Simulation summary

Al3 B1 Co8 (space group P422, tetragonal) by OFR2 (remark: doubtful: it includes the strain energy of another functional's geometry) -> ΔE_mix vs. I4/mcm Co2B and I4/mcm Co2Al 43.97 meV/atom